DFT results

r²SCAN molecular dynamics predicts that one impact of a neutral 4 eV Xe atom on uncovered Pt(111) substrate (target at 0 K, bombarded at 45° to the normal, line of incidence 1.53 and 1.54 Å from two Pt atoms in the top surface plane) (remark: one trajectory, not a mean) has a kinetic energy of the atoms that stay (at the run's end, after 502 fs) of 0.46 eV, a gain in potential energy (at the run's end, after 502 fs) of 0.59 eV and an energy carried off by the damping that stands for the surrounding solid (at the run's end, after 502 fs) of 0.51 eV.
r²SCAN molecular dynamics gives one impact of a neutral 15 eV He atom on bare W(100) (incident along the normal, on a line that passes 0.46 Å from W at the top and 1.80 Å from W 1.5 Å below the top, slab at 0 K) (remark: one trajectory, not a mean) a kinetic energy of the atoms that stay (at the run's end, after 93 fs) of 0.32 eV, a gain in potential energy (at the run's end, after 93 fs) of 0.57 eV and an energy carried off by the damping that stands for the surrounding solid (at the run's end, after 93 fs) of 0.01 eV.